DFT results

| Formula | Space group | Functional | Electron effective mass [m_e] |
|---|---|---|---|
| Bi4SeTe5 | C2/m | HLE17 | 0.15 |